Computed values

| compound | space group | method | result |
|---|---|---|---|
| Rb3VO4 | I-42m, tetragonal | DFT-r2SCAN | net magnetization 0.0 μB/atom |
| Mg3InSb3 | C2221 | DFT-r2SCAN | computed Kane energy at the minimum direct band gap 1.98 eV; computed absorption onset relative to the band gap 0.11 eV |